First-principles data

| Formula | Space group | Case | Theory | Remark | Result |
|---|---|---|---|---|---|
| MnFe₂Ni | P3m1 | (11-20) surface plane, 3.7 Å thick | DFT-LDA | - | density of states within about 0.2 eV of the Fermi energy 1.026 states/eV per atom; spin polarization P close to the Fermi level -62.42 %; highest spin moment of any atom 4.159 Bohr magnetons |
| LaScCu₄ | P6/mmm | (10-10) surface plane, 3.7 Å thick | GGA-PBEsol | - | WF 4.4 eV |
| In4P3As | P3m1 | - | SOGGA | doubtful: the gap is so narrow that the bands may be inverted | harmonic mean of the directional hole effective masses 0.077 m₀ |
| CrRh | P4/mmm | (110) surface, 7.4 Å film | DFT-LDA | doubtful | net magnetic moment μ 0.4 Bohr magnetons per atom |